Cd2HgS2Te in P3m1, (11-20) surface, 8.6 Å film; DFT (PBEsol); electron affinity χ: 4.4 eV
CsFe2SiAs in I4mm, (100) surface, 3.7 Å film; DFT (PBE); magnetic moment per atom: 0.9 μB per atom
α-PbO2-type titania(010) slab, 5.6 Å thin film; SCAN; electron affinity χ: 4.7 eV [lab value: TiO2 (phase not stated): electron affinity = 4.2 eV (approximate, solar cell photoanode)]
GaF3 in R-3c, (10-10) surface, 7.2 Å film; HSE06@PBE; calculated Eg: 5.9 eV [lab value: bulk GaF3 (R-3c): band gap = 9.8 eV]